Simulation summary

Calculations on an O dangling bond (backed by three Hf) with added H near the interface of amorphous HfO2 on monolayer MoS2 (2.0 Å into the amorphous HfO2 from interface 1) with r²SCAN+rVV10 (remark: one site in one model; a lower structure may be missing; not checked against measurements) yield a binding energy (positive if bound) relative to interstitial H 5.4 Å into the amorphous HfO2 (Fermi level at mid-gap of monolayer MoS2) of 0.08 eV and a binding energy (positive if bound) relative to interstitial H 5.4 Å into the amorphous HfO2 (Fermi level at the CBM of monolayer MoS2) of 0.08 eV.

Calculations on H-decorated O vacancy near the interface of amorphous HfO<sub>2</sub> on amorphous In<sub>2</sub>O<sub>3</sub> (0.0 Å into the amorphous HfO2 from interface 1) with r²SCAN (remark: one site in one model; a lower structure may be missing; the passivant doesn't stay bonded at the defect; binding against interstitial H probably comes from the glass's unlike sites, not an attraction; includes a wider rearrangement of the stack; its depth differs with its charge; not checked against measurements) yield an E<sub>bind</sub> (> 0 if bound) relative to interstitial H 5.4 Å into amorphous HfO<sub>2</sub>, E<sub>F</sub> at mid-gap (a-In<sub>2</sub>O<sub>3</sub>) of 0.46 eV.